Simulation summary

r2SCAN with spin–orbit coupling gives SrSe2 in I4/mcm (remark: The undoped crystal's own electrons and holes change the coefficient by 10 μV/K or more up to 10¹⁸ per cm³ at 900 K, and the second set's often at heavier doping and lower temperature too. Those values hang on the gap, and on giving electrons and holes the same relaxation time. r2SCAN usually makes a gap too narrow. HSE06 gives these bands a gap of 1.47 eV) a n_i at 600 K of 8.4e+15 cm^-3 and a n_i at 900 K of 3.8e+17 cm^-3. r²SCAN gives SrAgSeF in P4/nmm an E_f of -2.3 eV atom⁻¹. r²SCAN predicts that BaAl2Sb2O7 in R32 has a highest electromechanical coupling k² in the thickness-shear mode of 2.4 %, a thin-film piezo coefficient e31f (max.) of 0.38 C m⁻² and a maximum energy harvesting figure of merit of 1.8 GPa. r2SCAN+rVV10 predicts that Ba2Sn3S8 in C2/m has a constant-volume specific heat capacity at 298 K of 0.338 J g⁻¹ K⁻¹. r2SCAN with spin–orbit coupling predicts that mobile holes (h⁺) in Ba2LaAg5Se6 in C2/m has a S (900 K, doping 1e+18 cm⁻³) of 659 μV/K, a S (900 K, doping 1e+19 cm⁻³) of 462 μV/K, a S (900 K, doping 1e+20 cm⁻³) of 272 μV/K and a S (900 K, doping 1e+21 cm⁻³) of 125 μV/K. r²SCAN predicts that Na5InS4 in P2_1/m has an In–S nearest-neighbor distance of 2.47 angstrom and a Na–S nearest-neighbor distance of 2.69 angstrom. r2SCAN and r2SCAN+rVV10 predicts that Ba2ScAlS5 in Cmc2_1 has an ε_∞ of 5.09, an ε_ionic of 7.15, a real part of the refractive index of 2.26, a linear birefringence of 0.099, a sub-gap reflectivity R of 0.149 and an electronic polarisability of 30.8 Å³ per formula unit. r2SCAN and r2SCAN+rVV10 gives AgGaGeSe4 in I-4 a n_o of 2.774 and a n_c of 2.783. r2SCAN with spin–orbit coupling predicts that mobile holes (h⁺) in ferruccite (sodium tetrafluoroborate) in Cmcm (remark: The holes are so heavy that they may hop rather than move in bands, which the calculation assumes) has a S (600 K, doping 1e+18 cm⁻³) of 896 μV/K, a S (600 K, doping 1e+19 cm⁻³) of 697 μV/K, a S (600 K, doping 1e+20 cm⁻³) of 499 μV/K and a S (600 K, doping 1e+21 cm⁻³) of 301 μV/K. HSE06 with spin–orbit coupling predicts that mobile holes (h⁺) in Ag2CdSiSe2S2 in C2 has a S (300 K, doping 1e+18 cm⁻³) of 569 μV/K, a S (300 K, doping 1e+19 cm⁻³) of 372 μV/K, a S (300 K, doping 1e+20 cm⁻³) of 184 μV/K and a S (300 K, doping 1e+21 cm⁻³) of 61 μV/K. r²SCAN gives L12 NbZn3 in Pm-3m an intrinsic resistivity at 300 K of 12 μΩ-cm. r2SCAN with spin–orbit coupling predicts that ordered Bi2Se0.5S2.5 in C2/m (remark: The undoped crystal's own electrons and holes change the coefficient by 10 μV/K or more up to 10¹⁸ per cm³ at 300 K, up to 10²⁰ at 600 K and up to 10²⁰ at 900 K, and the second set's often at heavier doping and lower temperature too. Those values, of which some even have their sign reversed, hang on the gap, and on giving electrons and holes the same relaxation time. r2SCAN usually makes a gap too narrow. HSE06 gives these bands a gap of 0.44 eV) has a 300 K undoped thermopower along the axis of third-highest σ of 411 μV/K, a 600 K undoped thermopower along the axis of third-highest σ of 351 μV/K and a 900 K undoped thermopower along the axis of third-highest σ of 285 μV/K.